DFT results

crystal, system, method, remark, result
"native cobalt oxide, modelled as wurtzite CoO(0001) with 5.7 bridging OH/nm²", "reaction [C2H5O]* + Hf(NMe2)4 → NMe2* + [C2H5O]Hf(NMe2)3 (Hf(NMe2)4 = tetrakis(dimethylamido)hafnium) at a full inhibitor layer of ethanol (bound by EtOH + OH* → C2H5O* + H2O; 5.7 per nm²), less one molecule per cell,, supercell area 1.40 nm², p_gas = 10 Pa", transition-state theory on optB88-vdW//r²SCAN+rVV10, "not checked against measurements; from a constrained structure, not a true saddle; in the adsorbed product the ligand only bridges to the surface; other bonds change too; this method nearly closes the oxide's gap; with estimated vibrations", log10(k_−1/s⁻¹) for the reverse step at 250 °C 6.6
"TiN(111) with a full layer of O in the places of the next N, and H on one O in three, carrying the product of O-H* + MoO2Br2 → O-MoO2Br* + HBr", "reaction MoO2Br* + H2 → MoHO2* + HBr, 0.93 nm² periodic slab model", optB88-vdW//r²SCAN+rVV10, not checked against measurements; a structure isn't fully relaxed, "reaction energy before product desorption, relative to the separated reactants 1.13 eV; ΔE, separated reactants → separated products 1.51 eV; desorption energy of the gaseous by-product 0.37 eV"
β-Si3N4(0001) terminated with 6.0 Cl/nm² and 6.0 NH/nm², "tetrakis(dimethylamido)hafnium adsorbed, supercell area 1.50 nm², p_gas = 10 Pa", transition-state theory on ωB97M-V//r²SCAN+rVV10, not checked against measurements, "log10 of the equilibrium fractional coverage by the intact molecule at 250 °C, ignoring reactions -9.4"
amorphous HfO2 surface with an OH density of 6.7 nm⁻², "reaction O-H* + Hf(NMe2)4 → O-Hf(NMe2)3* + HNMe2 (Hf(NMe2)4 = tetrakis(dimethylamido)hafnium) at a full inhibitor layer of 1-hexyne (bound by BuCCH + OH* → C6H9* + H2O; 5.0 per nm²), less one molecule per cell,, 1.19 nm² periodic slab model", r²SCAN+rVV10, "not checked against measurements; a surface atom is drawn up, over an unknown barrier; an unconfirmed saddle; one patch of a glass that a learned potential made", "ETS − E(separated reactants) 0.77 eV; activation barrier relative to the adsorbed state 1.60 eV; ΔE‡ shift of the TS level by the inhibitor (inhibited − uninhibited, best site on each) 2.83 eV"
bare W(110), "reaction Mo(cht)(CO)3 → C10H7MoO3* + H* (by C-H scission; Mo(cht)(CO)3 = tricarbonyl(cycloheptatriene)molybdenum) at a full inhibitor layer of pyridine (bound by pyridine → C5H4N* + ½ H2; 4.7 per nm²), 1.48 nm² cell", rev-vdW-DF2//r²SCAN+rVV10, "not checked against measurements; the inhibitors move aside, over an unknown barrier; the reference layer relaxed to a lower form", "ETS − E(separated reactants) 2.55 eV; activation barrier relative to the adsorbed state 3.09 eV; ΔE‡ shift of the TS level by the inhibitor (inhibited − uninhibited, best site on each) 7.80 eV"
clean NiAl(110), "reaction MoOCl4 → MoCl4* + O*, supercell area 0.92 nm², p_gas = 10 Pa", transition-state theory on rev-vdW-DF2//r²SCAN+rVV10, "this method missed its lab check on sticking probabilities; a higher saddle may lie on the way; the product can fall back, so it assumes a further step that takes 1 s", "log10 of the net rate per site in s⁻¹ at 150 °C, for this reaction in the absence of competing ones 1.2; log10 of the net rate per site in s⁻¹ at 250 °C, for this reaction in the absence of competing ones 0.8; log10 of the net rate per site in s⁻¹ at 350 °C, for this reaction in the absence of competing ones 0.6; log10 of the net rate per site in s⁻¹ at 450 °C, for this reaction in the absence of competing ones 0.4"
hydroxylated monoclinic ZrO2(-111) with 4.5 bridging OH nm⁻², "bis(acetylacetonato)dicarbonylruthenium adsorbed, supercell area 1.33 nm², p_gas = 10 Pa", transition-state theory on HSE06-D3(BJ)//r²SCAN+rVV10, not checked against measurements; crowded by its periodic images; includes a rearrangement of the surface; the adsorbed molecule has a nearly broken bond, "log10 of the equilibrium fractional coverage by the intact molecule at 250 °C, ignoring reactions 0.0"
amorphous SiO2 surface with an OH density of 4.1 nm⁻², "reaction O-H* + Co(iPr-amd)2 → O-Co(iPr-amd)* + HiPr-amd (Co(iPr-amd)2 = bis(N,N'-diisopropylacetamidinato)cobalt) at a full inhibitor layer of (dimethylamino)trimethylsilane (bound by SiMe3(NMe2) + H* → SiC3H9* + C2H7N; 2.8 per nm²), 1.45 nm² periodic slab model", HSE06-D3(BJ)//r²SCAN+rVV10, "not checked against measurements; a higher saddle may lie on the way; from a constrained structure, not a true saddle; one patch of a glass that a learned potential made; the slab has a lower form; the true top may be higher", "ETS − E(separated reactants) 1.78 eV; activation barrier relative to the adsorbed state 2.64 eV; ΔE‡ shift of the TS level by the inhibitor (inhibited − uninhibited, best site on each) 2.75 eV"
"Si0.5Ge0.5(100) with Si–Ge dimers each carrying OH on the Si and H on the Ge, the OH alternating sides along the row", "reaction Ge-H* + Ru(EtCp)2 → Ge-Ru(EtCp)* + EtCpH (Ru(EtCp)2 = bis(ethylcyclopentadienyl)ruthenium) at a full inhibitor layer of (dimethylamino)trimethylsilane (bound by SiMe3(NMe2) + H* → SiC3H9* + C2H7N; 3.3 per nm²), less one molecule per cell,, supercell area 1.22 nm², p_gas = 10 Pa", transition-state theory on r²SCAN+rVV10, "not checked against measurements; a higher saddle may lie on the way; from a constrained structure, not a true saddle; one random arrangement of the alloy; with estimated vibrations", "log₁₀ of the Arrhenius prefactor for the surface reaction starting from the adsorbed state, in s⁻¹, at 250 °C 13.5; base-10 logarithm of the unimolecular rate constant from the adsorbed state in s⁻¹ at 250 °C -22.4"
"bare cubic TaN(100), distorted", "bis(ethylbenzene)molybdenum adsorbed, 1.54 nm² cell", RPBE//r²SCAN+rVV10, not checked against measurements; a structure isn't fully relaxed; its electronic state is in doubt; the adsorbed molecule has a nearly broken bond; the ideal slab's distortion is peculiar to this cell, molecular ΔE_ads (negative for binding) 1.28 eV
amorphous Ta2O5 surface with an OH density of 4.7 nm⁻², "reaction Mo(MeCp)(CO)2(NO) → Mo(CO)2(NO)* + MeCp* (Mo(MeCp)(CO)2(NO) = dicarbonyl(methylcyclopentadienyl)(nitrosyl)molybdenum), supercell area 1.27 nm², p_gas = 10 Pa", transition-state theory on r²SCAN+rVV10, this method missed its lab check on sticking probabilities; one patch of a glass that a learned potential made; the saddle may be that of another motion; the slab has a lower form; with estimated vibrations, "log₁₀ of the Arrhenius prefactor for the surface reaction starting from the adsorbed state, in s⁻¹, at 250 °C 13.2; base-10 logarithm of the unimolecular rate constant from the adsorbed state in s⁻¹ at 250 °C -3.8"
amorphous Al2O3 surface with an OH density of 7.2 nm⁻², "reaction O-[C10H23Si]* + MoO2Cl2 → O-MoOCl2(O[C10H23Si])* at a full inhibitor layer of (dimethylamino)dimethyl(octyl)silane (bound by SiMe2(nOct)(NMe2) + H* → SiC10H23* + C2H7N; 2.7 per nm²), 1.11 nm² periodic slab model", ωB97M-V//r²SCAN+rVV10, not checked against measurements; one patch of a glass that a learned potential made; the slab has a lower form, "reaction energy before product desorption, relative to the separated reactants -1.01 eV"